Calculated properties

SiClN(C(CH3)(NCH(CH3)2))(CH(CH3)2) adsorbed on Ni/Si-terminated NiSi(111)
functional: rev-vdW-DF2
remark: the surface itself rearranges
d(C_ads–Si_surf), shortest: 2.02 Å
d(N_ads–Si_surf), shortest: 1.74 Å
shortest bond from adsorbate Si to surface Si: 2.39 Å
d(Si_ads–Ni_surf), shortest: 2.40 Å
intra-adsorbate C–C bond length: 1.53 Å
length of the longest C-N bond within the adsorbed species: 1.49 Å

CH3CH2CH2C adsorbed on Si-terminated ZrSi2(021) (axes c < a < b)
functional: rev-vdW-DF2
d(C_ads–Si_surf), shortest: 1.89 Å
d(C_ads–Zr_surf), shortest: 2.54 Å
longest intra-adsorbate C-C bond length: 1.56 Å

C$_{6}$H$_{6}$ adsorbed on the Si-terminated (112) surface of tetragonal MoSi$_{2}$
functional: rev-vdW-DF2
d(C_ads–Si_surf), shortest: 2.02 Å
longest intra-adsorbate C-C bond length: 1.49 Å

surface-bound CH$_{3}$CH$_{2}$CH$_{2}$ on silicon-terminated C54-TiSi$_{2}$(111)
functional: rev-vdW-DF2
d(C_ads–Si_surf), shortest: 1.92 Å
intra-adsorbate C–C bond length: 1.53 Å

CH3C(CH)NCHC adsorbed on Si-terminated CoSi2(111)
functional: rev-vdW-DF2
d(C_ads–Si_surf), shortest: 1.83 Å
d(C_ads–Co_surf), shortest: 1.97 Å
d(N_ads–Si_surf), shortest: 1.84 Å
longest intra-adsorbate C-C bond length: 1.50 Å
length of the longest C-N bond within the adsorbed species: 1.43 Å

CH$_{3}$C(CH$_{2}$)CCH adsorbed on CsCl-type RuSi(110) with Ru/Si termination
functional: rev-vdW-DF2
d(C_ads–Si_surf), shortest: 1.90 Å
d(C_ads–Ru_surf), shortest: 2.22 Å
longest intra-adsorbate C-C bond length: 1.51 Å

CHC on the Co/Si-terminated (100) surface of CoSi at an initial SiCl coverage of 9.4 nm⁻², surface cell area 1.17 nm²
functional: rev-vdW-DF2
remark: the layer rearranges into a higher form than its reference, and a lower one may exist
d(C_ads–Si_surf), shortest: 1.90 Å
d(C_ads–Co_surf), shortest: 1.90 Å
intra-adsorbate C–C bond length: 1.40 Å
length of the C–H bond in the adsorbed state: 1.10 Å

CH$_{2}$CCHC(CH$_{2}$)OH on the Si-terminated PtSi(011) surface (axes b < a < c)
functional: rev-vdW-DF2
d(C_ads–Si_surf), shortest: 1.89 Å
longest intra-adsorbate C-C bond length: 1.49 Å
length of the C–O bond in the adsorbed state: 1.37 Å

CH adsorption on Si-terminated MnP-type RhSi(011), axes ordered b < a < c
functional: rev-vdW-DF2
d(C_ads–Si_surf), shortest: 1.90 Å
d(C_ads–Rh_surf), shortest: 2.17 Å
length of the C–H bond in the adsorbed state: 1.10 Å

CH$_{2}$CHNCH$_{2}$ adsorbed on the Si-terminated NiSi$_{2}$(111) surface
functional: rev-vdW-DF2
d(C_ads–Si_surf), shortest: 1.95 Å
length of the longest C-H bond within the adsorbed species: 1.11 Å
intra-adsorbate C–C bond length: 1.48 Å
length of the longest C-N bond within the adsorbed species: 1.43 Å

cyclo[CCHCHCHCHCH] adsorbed on Si-terminated Mo3Si(110)
functional: rev-vdW-DF2
d(C_ads–Si_surf), shortest: 1.88 Å
d(C_ads–Mo_surf), shortest: 2.48 Å
longest intra-adsorbate C-C bond length: 1.44 Å

CCCCC adsorbed on the Si-terminated TaSi$_{2}$(10-12) surface
functional: rev-vdW-DF2
d(C_ads–Si_surf), shortest: 1.85 Å
d(C_ads–Ta_surf), shortest: 2.20 Å
longest intra-adsorbate C-C bond length: 1.47 Å

CHCCHCHC adsorbed on the Si-terminated NbSi$_{2}$(10-12) surface
functional: rev-vdW-DF2
d(C_ads–Si_surf), shortest: 1.86 Å
d(C_ads–Nb_surf), shortest: 2.22 Å
longest intra-adsorbate C-C bond length: 1.51 Å
length of the C–H bond in the adsorbed state: 1.10 Å

SiI$_{2}$CH$_{2}$CHCH$_{2}$ on the Si-terminated IrSi(011) surface (axes b < a < c)
functional: rev-vdW-DF2
remark: some starts fell apart, so it may be short-lived
d(C_ads–Si_surf), shortest: 1.95 Å
d(Si_ads–Ir_surf), shortest: 2.29 Å
d(I_ads–Si_surf), shortest: 2.76 Å
longest intra-adsorbate C-C bond length: 1.57 Å
length of the C–Si bond in the adsorbed state: 1.90 Å
length of the longest Si-I bond within the adsorbed species: 2.68 Å

CNH$_{2}$ adsorbed on the Si-terminated (112) surface of tetragonal WSi$_{2}$
functional: rev-vdW-DF2
d(C_ads–Si_surf), shortest: 1.84 Å
d(C_ads–W_surf), shortest: 2.41 Å
length of the C–N bond in the adsorbed state: 1.39 Å
length of the N–H bond in the adsorbed state: 1.02 Å